{"formula": "O-vacancy defect near the interface of an amorphous ZrO2 film on amorphous Al2O3", "case": "0.6 Å into the amorphous ZrO2 from interface 1, total charge +2, reaction: H in the O vacancy + H on a nearby anion → the vacancy + H2", "xc": "r2SCAN + harmonic transition-state theory", "remark": "one path at one site in one model; the products have a lower arrangement; only H's modes are counted, with one too many at the saddle; no tunnelling; not checked against measurements", "kinetic isotope effect on the reverse rate, hydrogen over deuterium (at 125 °C)": 1.9, "kinetic isotope effect on the reverse rate, hydrogen over deuterium (at 400 °C)": 1.6}
{"formula": "SiO2 on Si0.5Ge0.5(001) strained to the silicon lattice", "case": "Si dangling bond (backed by two Si and one Ge, a centre of the Pb family) near the interface, 0.9 Å into the Si0.5Ge0.5 from interface 1, total charge 0, reaction: Si-H → bare Si + H in a nearby bond", "xc": "r2SCAN + harmonic transition-state theory", "remark": "one path at one site in one model; more than one step, with one saddle converged; the products have a lower arrangement; only H's modes are counted; no tunnelling; the same calculation in HSE06 missed its lab check", "kinetic isotope effect on the reverse rate, hydrogen over deuterium (at 125 °C)": 1.9, "kinetic isotope effect on the reverse rate, hydrogen over deuterium (at 400 °C)": 1.6}
{"formula": "Ge dangling bond back-bonded to two Ge and one O near the HfO2/Ge(001) interface", "case": "0.4 Å into the Ge from interface 2, the lower (001) face of Ge against HfO2, total charge -1, reaction: Ge-H + H in a bond of the channel → bare Ge + H2", "xc": "r2SCAN + harmonic transition-state theory", "remark": "one path at one site in one model; the bonds that change differ from those named; may include a change elsewhere in the stack; an end point may not be fully relaxed; the products have a lower arrangement; only H's modes are counted; no tunnelling; not checked against measurements", "kinetic isotope effect on the reverse rate, hydrogen over deuterium (at 125 °C)": 3.6, "kinetic isotope effect on the reverse rate, hydrogen over deuterium (at 400 °C)": 2.6}
{"formula": "an As dangling bond (backed by two Ga and one As) near the interface of Al2O3 on As-terminated GaAs(001)", "case": "1.6 Å into the GaAs from interface 2, the lower As-terminated (001) face of GaAs against Al2O3, total charge +1, reaction: As-H + H in a bond of the channel → bare As + H2", "xc": "r2SCAN + harmonic transition-state theory", "remark": "one path at one site in one model; a route with other bond changes is lower; the bonds that change differ from those named; an end point may not be fully relaxed; the path dips below its end; only H's modes are counted, with one too many at the saddle; no tunnelling; not checked against measurements", "kinetic isotope effect on the reverse rate, hydrogen over deuterium (at 125 °C)": 2.1, "kinetic isotope effect on the reverse rate, hydrogen over deuterium (at 400 °C)": 1.6}